Calculated properties

the study of doping limits (r²SCAN+rVV10, against HSE06's band edges) gives K2HfTe3 (space group C2/m, No. 12) a p-type dopability limit above the valence band edge of 0.14 eV and an n-type Fermi-level pinning position below the conduction band edge of 0.10 eV.